Calculated properties

Calculations on polar o-HfO2 with 12.5% of the cations replaced by Y and 3.12% of the O sites left vacant as compensation (in-plane lattice fixed to the polar phase's (111) plane at -2% biaxial strain, most stable orientation of this phase, one Hf28Y4O62 special quasirandom structure) with r2SCAN (remark: not checked against measurements) yield a ΔE vs. polar Pca21 film of -0.2 meV per formula unit.
Calculations on a Pd interstitial defect (Pd(i)) in orthorhombic GeSe with DD-RSH-CAM (remark: a lower state may be missing; a charge may not be stable; a further charge may be stable; this method missed its lab check) yield a maximum stable charge state of 2 e.
With r2SCAN on HSE06 geometries, we obtain for Mo on Al's site in α-Al2O3 [R-3c] (charge -1, spin 1, about C3 symmetry, nucleus: O with 3 Al at 1.80 to 2.00 Å and 1 Mo at 2.12 Å, 2.12 Å from the atom with the most spin, mean of 3 alike) (remark: in a test radical the isotropic part was over 25% off the all-electron value) a ¹⁷O hyperfine coupling (Axx + Ayy + Azz)/3 of -0.43 MHz and a ¹⁷O dipolar hyperfine coupling T (A∥ = a_iso + 2T) of -1.68 MHz.
Calculations on the reaction Sc(HCOO)* + F* + HCOOH(g) → Sc(HCOO)2* + HF(g) at a top Sc atom (originally bonded to 6 F) on six-coordinated surface site of ScF3(100) (in-plane supercell area: 1.62 nm2) with ωB97M-V//r2SCAN+rVV10 (remark: not checked against measurements) yield an energy change on ligand uptake of -0.19 eV.
Calculations on the reaction Cu(hfac)(vtms)(g) + 7 (CH3)2NNH2(g) → Cu(s) + vtms(g) + 7 CH3NCH2(g) + 3 HCN(g) + 2 CO(g) + 13/2 H2(g) + 2 N2(g) + 6 HF(g) (hfac: hexafluoroacetylacetonate, vtms: vinyltrimethylsilane, SiC5H12) with optB88-vdW//rev-vdW-DF2 (remark: this method missed its lab check, putting depositions too far uphill) yield an electronic contribution to the reaction energy of 5.88 eV, a reaction free energy ΔG(T = 200 °C, pi = 1 bar for each gas) of -10.84 eV, a reaction free energy ΔG(T = 300 °C, pi = 1 bar for each gas) of -13.75 eV and a reaction free energy ΔG(T = 400 °C, pi = 1 bar for each gas) of -16.70 eV.
With PBEsol on r2SCAN+rVV10 geometries, we obtain for a (110) superlattice of perovskite SrTiO3 and CaTiO3 (3 and 1 cation planes in turn, stress-free, space group Pnc2, pseudocubic axes a ≤ b) (remark: not checked against measurements) a mean Ti Born charge Z* parallel to a of 7.06 e, a mean Ti BEC along b of 7.06 e, an average Born effective charge of Ti along the c axis of 6.51 e, a mean O Born charge Z* parallel to a of -3.19 e, a mean O BEC along b of -3.19 e and an average Born effective charge of O along the c axis of -3.03 e.
Calculations on Zr on Al's site next to interstitial N in wurtzite AlN [P63mc] (charge -2, atom: Zr with 6 N at 2.09 to 2.94 Å, part of the defect) with r2SCAN ΔSCF (remark: such values missed their lab check, which had only other elements) yield a Zr 3d core-level binding energy shift relative to substitutional Zr on the Al site in charge state +1 of -2.41 eV, an initial-state Zr 3d binding-energy shift with respect to the Zr_Al defect with charge +1 of -2.24 eV and a final-state contribution to the Zr 3d core-level shift relative to Zr on the Al site in charge state +1 of -0.17 eV.
Calculations on the reaction Ni(EtCp)2* → Ni(EtCp)* + (EtCp)* on Al/Ni-terminated NiAl(110) precovered with 21.9 Ni per nm² (periodic surface cell of 1.64 square nanometres) with harmonic transition-state theory on optB88-vdW//rev-vdW-DF2 (remark: the same calculation in rev-vdW-DF2 missed its lab check on clean surfaces' barriers; the program warned about an electronic state; the path may rise further; only an estimate, as no saddle converged; may be too fast, as any rise to the separated fragments isn't counted) yield a log10 kf(200 °C) in s⁻¹ of 2.7, a log10 kf(300 °C) in s⁻¹ of 4.4, a log10 kf(400 °C) in s⁻¹ of 5.6 and a log10 of the probability of reaction per surface impingement from the gas at 300 °C of 0.0.
Calculations on an Al substitutional on Zr adjacent to a Cl substitutional on O (AlZr–ClO) in m-O2Zr (charge -1, spin 1/2, on the O site with 3 Zr at a mean 2.09 Å, about C1 symmetry, nucleus: Zr with 7 O at 2.05 to 2.31 Å, 5.65 Å from the atom with the most spin) with PBEsol on HSE06 geometries (remark: not checked against measurements) yield a quadrupole interaction constant eQV_zz/h for zirconium-91 of -25.2 MHz.
With r2SCAN, we obtain for a F substitutional on O adjacent to a Mg substitutional on Si (FO–MgSi) in α-quartz O2Si [P3221, no. 154] (spin state with total moment 1 μB for defect charge 0 and 0 μB for defect charge -1) (remark: the carrier changes its orbital on the way; from an extrapolated curve; such barriers missed their lab check, and real ones can be far lower) a classical thermal barrier for hole capture from the 1D configuration-coordinate model, starting charge state -1 of 0.15 eV.
With r2SCAN on HSE06 geometries, we obtain for a Ni substitutional on La (NiLa) in hexagonal La2O3 (charge +1, spin 2, about Cs symmetry, nucleus: O with 1 Ni at 1.86 Å and 3 La at 2.52 to 2.67 Å, 1.86 Å from the atom with the most spin, mean of 2 alike) (remark: a lower, rearranged state exists) a quadrupolar coupling constant χ of oxygen-17 of -3.18 MHz and a spin-up minus spin-down electron count in the atom's Voronoi cell of 0.329 electrons.
With CCSD(T)//ωB97X-D3(BJ), we obtain for gaseous BMe2(Me-amd) (name: (N,N'-dimethylacetamidinato)dimethylborane) (remark: not checked against measurements) a vertical ionization energy of 8.09 eV and a first adiabatic ionization energy of 7.74 eV.
Calculations on Li on Ga's site next to Mn on Ga's site in wurtzite GaN [P63mc] (charge -2, Cs symmetry, local vibrational mode: the 2nd highest of 8, in a phonon gap) with HSE06 at r2SCAN's lattice (remark: its lab check passed, but had no case like this) yield a harmonic frequency ω of 514 cm^-1.
Calculations on SiH3CH3* on Si-terminated C54-TiSi2(111) precovered by Ti* at 17.6 nm⁻² (periodic surface cell of 1.36 square nanometres) with RPBE//rev-vdW-DF2 (remark: the same calculation in rev-vdW-DF2 missed its lab check on clean surfaces; the program warned about an electronic state; an adsorbed state may be short-lived; it may split as it lands; it binds differently on the clean surface) yield a weakening of adsorption relative to the clean surface (positive if weaker) of -1.59 eV.
With r2SCAN on HSE06 geometries, we obtain for a copper dopant on a boron site in zinc blende boron nitride (charge +1, spin 3/2, about Td symmetry, nucleus: Cu with 4 N at 1.80 Å, part of the defect and with the most spin) (remark: not checked against measurements) a copper-63 quadrupolar coupling constant of 0.00 MHz.
Calculations on the reaction Zr* + 4 F* + 2 NH3(g) → Zr vacancy + ZrF2(NH2)2(g) + 2 HF(g) at a top Zr atom (originally bonded to 6 F; already out on the surface, 6.4 Å from its lattice site) on m-ZrO2(-111) fluorinated to 18.0 F per nm² (rebuilt surface structure, A_cell = 1.33 nm²) with rev-vdW-DF2//r2SCAN+rVV10 (remark: r2SCAN+rVV10 missed its lab check on which materials etch; the surface has many rebuilt forms, and lower ones may exist; the surface is metastable, as it has a lower form) yield an energy of the overall reaction per atom removed of 4.48 eV.
Calculations on vacancy-assisted Pd migration in NTa [P-6m2, no. 187] (replacing nitrogen, with a nitrogen-site vacancy as its partner) with r2SCAN (remark: not checked against measurements; the host rearranges differently round the pair and the lone vacancy) yield a solute–vacancy binding enthalpy at 0 K (positive when the pair is bound) of 0.94 eV.
With rev-vdW-DF2, we obtain for the formation of cyclo[C(CH3)CH(SiI)CHCHCH]* and I* from cyclo[C(CH3)CH(SiI2)CHCHCH]* on the Sc/Si-terminated ScSi(010) slab (bulk axes c < a < b) (remark: not checked against measurements; an adsorbate has partly split) a reaction energy for separately adsorbed reactants and products of -0.10 eV.
Calculations on Be_i in amorphous TiB2 (inserted into the largest voids, then relaxed, average over sites) with r2SCAN (remark: this method missed its lab check; a learned potential made the glass; the glass settled further at some sites; other atoms move most in some hops; single hops understate the barrier to diffusion) yield a migration barrier of the lowest-energy single hop, relative to its starting site of 0.85 eV and an insertion energy at the transition state of the easiest hop, with respect to bulk Be of 0.84 eV.
With r2SCAN-D4/SMD//B3LYP-D4, we obtain for the aqueous oxidation of the Ge-Si bond of GeH(SiH3)(OH)-SiH3 (a cluster model of SiGe) by H2O2 with HCl (3 further explicit waters, etchant at 1 mol/L, its parts already together, multistep oxidation) (remark: this method missed its lab check; the change with temperature is unreliable; ωB97M-V's barriers for Ge and SiGe are far above those from measured etch rates) a common logarithm of the transition-state theory (TST) rate per bond per second with 1 molar pre-associated etchant at 80 °C of 0.1.
Calculations on CH3CH2I(ads) → CH2CH2I(ads) + H(ads) on Ru(0001) at a C2H5 precoverage of 4.9 nm⁻² (periodic surface cell of 1.02 square nanometres) with optB88-vdW//rev-vdW-DF2 (remark: the same calculation in rev-vdW-DF2 missed its lab check on clean surfaces' barriers; the layer has a lower arrangement that the search missed; the barrier may be too high, as the path starts above the reactants' lowest state; the search may have missed a lower arrangement of the layer) yield a transition-state energy relative to the adsorbed reactant of 1.13 eV.
With rev-vdW-DF2, we obtain for AlCl3 on the Al/Sc-terminated (111) surface of Al3Sc at an initial Cl coverage of 8.6 atoms nm⁻² (periodic surface cell of 1.16 square nanometres) (remark: an adsorbed state may be short-lived) a Bader charge on the adsorbate (net) of 0.01 e, an adsorption-induced work function change of 0.14 eV and a harmonic ν_max of the adsorbate of 593 cm^-1.
Calculations on an Ag substitutional on Zn adjacent to an In substitutional on Zn (AgZn–InZn) in B4 OZn (charge +1, spin 1/2, about C1 symmetry, nucleus: O with 3 Zn at 1.97 to 1.98 Å and 1 Ag at 2.19 Å, 2.19 Å from the atom with the most spin) with r2SCAN on HSE06 geometries yield a quadrupolar coupling constant χ of oxygen-17 of -2.58 MHz and a spin-up minus spin-down electron count in the atom's Voronoi cell of 0.168 electrons.
Calculations on polar orthorhombic (Pca21) HfO2 with Ce on 6.25% of the cation sites ((001)-oriented film at +1% epitaxial strain, biaxial, one Hf30Ce2O64 special quasirandom structure, uniform switching through the Pbcm phase, oxygen ions passing through the cation planes) with LDA (remark: the same calculation in r2SCAN+rVV10 missed its lab check; real films switch at far lower fields) yield an intrinsic switching field from the maximum slope of the energy path, forward of 17.0 MV/cm and an ideal coercive field from the steepest point of the switching energy profile, backward of 17.0 MV/cm.